DFT results

- amorphous Al2O3 with 7.2 OH per nm², MoCl5 adsorbed on a full inhibitor layer of acetic acid (bound by AcOH + OH* → C2H3O2* + H2O; 5.4 per nm²), less one molecule per cell,, 1.11 nm² cell: rev-vdW-DF2//r²SCAN+rVV10 (remark: not checked against measurements; includes a rearrangement of the surface; one patch of a glass that a learned potential made; the reference layer relaxed to a lower form; the slab has a lower form) energy of molecular adsorption, with negative values meaning bound -1.02 eV
- (001)-oriented polar orthorhombic Hf₀.₅Zr₀.₅O₂ (space group Pca2_1) between short-circuited (110)-oriented molybdenum electrodes, 8 cation planes thick, ordered alloy, bcc Mo strained to fit the film, abrupt single-domain model, polarization counted from cubic fluorite, with 1/2 F added for each outermost cation at its top interface, at the bottom electrode: PBEsol on r²SCAN+rVV10 geometries (remark: the same calculation in r2SCAN+rVV10 missed its lab check; includes any change in the interface's bonding) n-type Schottky barrier for P away from the electrode relative to P toward it 0.12 eV